Calculated properties

formula & space group & theory & Voigt–Reuss–Hill shear modulus [GPa] & Hill Young's modulus E_H [GPa] & C11 [GPa] & C12 [GPa] & C13 [GPa] & C33 [GPa] \\
\hline
B2 Ca1 O6 Y1 & No. 148 & DFT-HSE06 & 40.55 & 107.0 & 183.6 & 80.79 & 70.03 & 111.6 \\